Compound & System & Theory & Remark & Shortest bond from adsorbate Rh to surface Rh [Å] & d(F_ads–Al_surf), shortest [Å] & Length of the longest Rh-F bond within the adsorbed species [Å] \\
\hline
RhF6 adsorbed on Al/Rh-terminated RhAl(110) precovered with 3.0 CH3CH(CH2)CH3 per nm² & 1.01 nm² cell & rev-vdW-DF2 & it may split as it lands & 3.00 & 1.75 & 2.27 \\